Simulation summary

Formula  Space group  Method  Result
monoclinic sodium lithium manganese oxide NaLiMnO3  C2/m  r2SCAN+U  mh* (3° from a) 4.3 mₑ; hole effective mass along b 4.9 mₑ; hole mass 3° off the ab-plane normal 10 mₑ
rhombohedral cesium promethium indium bromide CsPmIn2Br6  R3  r2SCAN+rVV10  effective hole mass parallel to the ab plane 2.0 mₑ; hole effective mass along the c axis 5.3 mₑ